Computed values

Within GGA-PBE, a (112̄0) slab of Zr₂CS MAX phase [P6₃/mmc] (3.4 Å film) is found to have a WF of 3.99 eV.
Within PET-OMAD-S (machine-learned potential), monoclinic ordered Mg₀.₁Cd₀.₁Zn₀.₈Se [Pm] is found to have a bulk elastic modulus of 59 GPa.
monoclinic TaVO₅ [P2₁/m] was studied in HSE, where its computed band-gap energy equals 2.97 eV.
Within GGA-PBEsol, a neutral Cd interstitial in Cd3S2Se [P3m1] (24-atom cell) (remark: doubtful) is found to have a net magnetic moment of the simulation cell (spin only) of 0.014 μB.
Within DFT-LDA, a (101̄0) slab of rhombohedral LiMg₂ [R32] (4.7 Å film) is found to have a WF of 2.81 eV.
Within GGA-PBEsol, a (100) slab of orthorhombic ZnGeN₂ (8.3 Å film) is found to have an ionisation energy of 5.60 eV.
monoclinic Ba₃Pd₆P₃Sb₂As [Cm] was studied in PET-OMAD-S (machine-learned potential), where its bulk elastic modulus equals 57 GPa.
Within HSEsol, the (100) surface of In2GaAs3 [Imm2] (8.4 Å film) is found to have an electron affinity (EA) of 3.74 eV.
A (100) slab of orthorhombic ordered Sn₀.₅Ge₀.₅O₂ [Cmmm] (13.1 Å film) was studied in vdW-DF-cx, where its ionisation energy equals 7.91 eV.
tetragonal Ba₂AlTaO₆ [P4/mmm] was studied in GGA-PBE, where its lattice constant a equals 4.031 angstrom and its c-axis lattice parameter equals 8.094 angstrom.
tetragonal Ti₂CTe₂ [I4/mmm] was studied in rev-vdW-DF2, where its atomic volume equals 22.3 Å³ per atom.
N substituting for O (site 1 of 4) in Ba3ZrSn2O9 [P4/mmm] (1 in 18) was studied in MACE-MPA-0 (machine-learned potential), where its substitution energy E_sub equals 4.75 eV.